DFT results

1. a-InGaO (In:Ga = 2:1), O atom (bonded to 2 In and 2 Ga at 1.93 to 2.20 Å), no defects, quench #5: r2SCAN with semicore states (remark: such values missed their lab check; a learned potential made the glass) C_Q(¹⁷O) 1.34 MHz
2. a-InGaO (In:Ga = 1:5), O atom (bonded to 3 Ga; to 1 In and 3 Ga without the defect; 2.81 Å from the defect) at an O vacancy (charge +2; the missing O was bonded to 3 Ga; nearest metals Ga at 2.1 Å, Ga at 2.5 Å, Ga at 2.8 Å, Ga at 3.1 Å and Ga at 3.2 Å): HSE06 on r2SCAN geometries (remark: such values missed their lab check; a learned potential made the glass) C_Q(¹⁷O) 2.67 MHz
3. a-GaZnO (Ga:Zn = 5:1), O atom (bonded to 2 Ga and 1 Zn at 1.81 to 1.94 Å) (the higher in coupling of 2 such), no defects, quench #5: LAK on r2SCAN geometries (remark: such values missed their lab check; a learned potential made the glass) C_Q(¹⁷O) 5.25 MHz
4. a-InGaO (In:Ga = 1:2), O atom (bonded to 3 In; 3.10 Å from the defect) at an O vacancy holding one H (charge -1; as H on metal; the missing O was bonded to 3 In and 1 Ga; nearest metals Ga at 1.8 Å, In at 2.2 Å, In at 2.4 Å, In at 2.7 Å and Ga at 2.8 Å): HSE06 on r2SCAN geometries (remark: such values missed their lab check; a learned potential made the glass; metals trap two of the electrons, and in HSE06 such forms are almost never as stable as charge +1; includes a lasting rearrangement of the glass) C_Q(¹⁷O) 5.74 MHz
5. amorphous phase of In-Ga-Zn-O with 1:4:1 cation stoichiometry, O atom (bonded to 1 In, 2 Ga and 1 Zn at 1.83 to 2.11 Å), no defects, quench #7: r2SCAN with semicore states (remark: such values missed their lab check; a learned potential made the glass) C_Q(¹⁷O) -2.71 MHz
6. a-GaZnO (Ga:Zn = 1:1), O atom (bonded to 1 Ga and 3 Zn; to 3 Zn without the defect; 3.10 Å from the defect) at an O vacancy holding two H (charge +2; as one H on metal and a hydroxyl; the missing O was bonded to 2 Ga and 1 Zn; nearest metals Zn at 1.7 Å, Ga at 1.8 Å, Ga at 3.0 Å, Ga at 3.1 Å and Ga at 3.6 Å): HSE06 on r2SCAN geometries (remark: such values missed their lab check; a learned potential made the glass; includes a lasting rearrangement of the glass) C_Q(¹⁷O) -2.60 MHz
7. amorphous In-Ga-Zn oxide (In:Ga:Zn = 2:3:1), O atom (bonded to 2 In, 1 Ga and 1 Zn; 3.67 Å from the defect) at interstitial H (charge -1; as a hydroxyl; nearest metals Ga at 2.3 Å, Zn at 2.5 Å, In at 2.6 Å, Ga at 3.1 Å and In at 3.1 Å): HSE06 on r2SCAN geometries (remark: such values missed their lab check; a learned potential made the glass; metals trap two of the electrons, and in HSE06 such forms are almost never as stable as charge +1; includes a lasting rearrangement of the glass) C_Q(¹⁷O) 2.89 MHz
8. amorphous phase of In-Ga-Zn-O with 1:3:6 cation stoichiometry, O atom (bonded to 4 Zn; 2.70 Å from the defect) at interstitial H (charge -1; as H on metal; nearest metals Zn at 1.7 Å, Zn at 1.7 Å, Zn at 3.1 Å, Zn at 3.1 Å and Zn at 3.3 Å): r²SCAN (remark: such values missed their lab check; a learned potential made the glass; usually not the lowest form at this charge) C_Q(¹⁷O) 2.33 MHz, quadrupolar asymmetry 0.37
9. a-InZnO (In:Zn = 1:2), O atom (bonded to 1 In and 3 Zn; 3.42 Å from the defect) at interstitial H (charge -1; as a hydroxyl; nearest metals Zn at 2.2 Å, Zn at 2.4 Å, Zn at 2.5 Å, Zn at 2.5 Å and Zn at 2.6 Å): HSE06 on r2SCAN geometries (remark: such values missed their lab check; a learned potential made the glass; it may ionize in a larger cell; metals trap two of the electrons, and in HSE06 such forms are almost never as stable as charge +1; includes a lasting rearrangement of the glass) C_Q(¹⁷O) -2.57 MHz
10. Ga2O3 with an amorphous structure, O atom (bonded to 3 Ga; 2.86 Å from the defect) at an O vacancy (charge 0; the missing O was bonded to 3 Ga; nearest metals Ga at 1.4 Å, Ga at 1.5 Å, Ga at 2.8 Å, Ga at 3.2 Å and Ga at 3.3 Å): r²SCAN (remark: such values missed their lab check; a learned potential made the glass) C_Q(¹⁷O) 4.88 MHz, quadrupolar asymmetry 0.18
11. a-InZnO (In:Zn = 5:1), O atom (bonded to 3 In and 1 Zn at 2.00 to 2.27 Å), no defects, quench #4: r2SCAN with semicore states (remark: such values missed their lab check; a learned potential made the glass) C_Q(¹⁷O) 3.38 MHz
12. a-GaZnO (Ga:Zn = 2:1), O atom (bonded to 1 Ga and 3 Zn; to 1 Ga and 2 Zn without the defect; 2.87 Å from the defect) at interstitial H (charge -1; as H on metal; nearest metals Ga at 1.6 Å, Zn at 1.8 Å, Ga at 2.9 Å, Ga at 3.2 Å and Zn at 3.2 Å): r²SCAN (remark: such values missed their lab check; a learned potential made the glass; usually not the lowest form at this charge; the sign means little, as η is near 1) C_Q(¹⁷O) 3.10 MHz, quadrupolar asymmetry 0.99
13. amorphous Ga-Zn oxide (Ga:Zn = 1:2), O atom (bonded to 4 Zn at 1.91 to 2.17 Å), defect-free, quenched sample 3: LAK on r2SCAN geometries (remark: such values missed their lab check; a learned potential made the glass) C_Q(¹⁷O) 1.36 MHz
14. amorphous phase of In-Ga-Zn-O with 1:1:4 cation stoichiometry, O atom (bonded to 2 In and 2 Zn; 3.54 Å from the defect) at an O vacancy (charge 0; the missing O was bonded to 1 In and 3 Zn; nearest metals Zn at 1.5 Å, Zn at 1.6 Å, Zn at 1.6 Å, In at 2.4 Å and Zn at 3.6 Å): r²SCAN (remark: such values missed their lab check; a learned potential made the glass; the sign means little, as η is near 1) C_Q(¹⁷O) 2.87 MHz, quadrupolar asymmetry 0.96
15. amorphous phase of In-Ga-Zn-O with 10:1:1 cation stoichiometry, O atom (of a hydroxyl; neighbours In at 2.19 Å (which has 6 O), In at 2.39 Å (6 O), In at 2.42 Å (6 O); H at 0.972 Å; 0.97 Å from the defect) at interstitial H (charge -1; as a hydroxyl; nearest metals In at 2.5 Å, In at 2.6 Å, In at 2.7 Å, In at 2.7 Å and In at 3.0 Å): r²SCAN (remark: such values missed their lab check; a learned potential made the glass; it may ionize in a larger cell; metals trap two of the electrons, and in HSE06 such forms are almost never as stable as charge +1; includes a lasting rearrangement of the glass; the sign means little, as η is near 1) C_Q(¹⁷O) -6.03 MHz, quadrupolar asymmetry 0.92
16. amorphous phase of In-Ga-Zn-O with 2:1:3 cation stoichiometry, O atom (neighbours Ga at 1.84 Å (which has 4 O), Zn at 1.87 Å (4 O), In at 2.19 Å (6 O); 2.65 Å from the defect) at an O vacancy (charge +2; the missing O was bonded to 2 In and 1 Zn; nearest metals In at 2.3 Å, In at 2.5 Å, Zn at 2.8 Å, Ga at 2.9 Å and Ga at 3.0 Å): LAK on r2SCAN geometries (remark: such values missed their lab check; a learned potential made the glass) C_Q(¹⁷O) 4.82 MHz, quadrupolar asymmetry 0.52